Calculated properties

## Sc₂MnRh₅B₂ (space group P4/mbm), Cr-for-Mn substitution (Cr_Mn), 1 of 4 replaced
r²SCAN+rVV10 results
remark: not the ground state
near-Fermi-level density of states (DOS, window half-width ≈ 0.4 eV): 0.392 states/eV per atom
DOS spin polarization near E_F: 33.73 %
total magnetic moment per cell: 15.62 Bohr magnetons
largest on-site spin moment: 4.030 Bohr magnetons

## SnWMoSeS₅ (space group Cm)
SOGGA results
remark: doubtful: it includes the strain energy of another functional's geometry
excess enthalpy over a mechanical mixture of Cm SnWMoS₆ and Cm SnWMoSe₆: -1.938 meV per atom

## trivanadium tetrasulfide (space group C2/m), (110) facet, slab thickness = 12.2 Å
DFT-LDA results
remark: not the ground state
workfunction: 5.1 eV

## laurionite-type SrHOI, (010) facet, slab thickness = 10.5 Å
vdW-DF-cx results
remark: doubtful: it includes the strain energy of another functional's geometry
E_surf: 0.6 J/m2

## Mg2InAl3O8 (space group C2/m), neutral Al vacancy (4-fold site), 28-atom cell
LAK results
calculated largest energy gap near the Fermi level: 2.726 eV
calculated energy gap between occupied and unoccupied states: 0.000 eV

## TlCdZrF₇ (space group Cmcm), Zn-for-Cd substitution (Zn_Cd), 1 of 4 replaced
DFT (PBEsol) results
ΔE_sub: -0.1 eV

## Y2PtAl6Ge4 (space group R-3m), neutral Ge-on-Al antisite (next to 3 Ge and 1 Pt), 52-atom cell
HSE06 hybrid DFT results
near-Fermi-level density of states (DOS, window half-width ≈ 0.4 eV): 0.228 states/eV per atom

## Pt₅Cu₆Zn (space group Immm), (001) facet, slab thickness = 17.1 Å
r²SCAN+D3(BJ)+SOC results
near-Fermi-level density of states (DOS, window half-width ≈ 0.2 eV): 0.511 states/eV per atom